Simulation summary

According to HSE06, Na3HF2 (Immm, no. 71) (+1.6% uniaxial deformation along [001]) has a calculated smallest direct gap of 6.828 eV.
At the optB88-vdW level, LiNa5TePo2 (Imm2, no. 44) shows a formation energy of -0.89 eV per atom.
At the r2SCAN level, InRhTiMg (F-43m, no. 216) (lattice fixed to that of MgTiRhAl) shows a mean distance to the nearest neighbour of 2.696 Å and a mean distance from the In site to its 8 nearest neighbours of 2.696 Å.
At the HSE06 level, Mg2BeTe3 (Cc) shows a density of 4.135 g/cm³, a mean distance to the nearest neighbour of 2.567 Å, a lattice constant a of 7.547 Å, a lattice constant b of 13.22 Å, a lattice constant c of 7.468 Å and a β of the conventional cell of 108.4 °.
According to SCAN, Ru2TaZr (Fm-3m, no. 225) has a density of states within about 0.2 eV of the Fermi level of 0.859 states/eV per atom and a mean Fermi velocity of 3.861 10⁵ m/s.
At the r2SCAN level, HgCdBeSe3 (P3m1, no. 156) shows a calculated band gap of 0.72 eV.
At the r2SCAN level, Mg2CdO3 (P-6m2) shows a density of 4.508 g/cm³, a mean distance to the nearest neighbour of 2.077 Å, a lattice constant a of 3.662 Å, a lattice constant c of 13.26 Å and a mean distance from the Cd site to its 5 nearest neighbours of 2.191 Å.
According to PBEsol, MoN2 (P-6m2, no. 187) has a volume of 9.3 Å³ per atom.